We ran RPBE on Cu at the fcc Rh Σ7 (321)[1̄11] symmetric tilt GB (area per solute atom of 0.81 nm²) (remark: the same calculation in r2SCAN missed its lab check) and found that its segregation energy at the most stable site, relative to a substitutional site in bulk Rh (negative = favorable segregation) is -0.18 eV.
When Ti at the Rh(111)/β-Si₃N₄(0001) coincidence interface (minimum-energy interstitial site, 1 solute atom/1.56 nm², supercell matching 25:3 surface cells, rotation θ = 30°, ε(Si₃N₄) = 2%, 2%) is calculated with r2SCAN (remark: not checked against measurements; an idealized interface, with no sites tried inside the Si3N4), the energy change on moving the solute from a substitutional site in bulk Rh to the segregation site is -0.24 eV.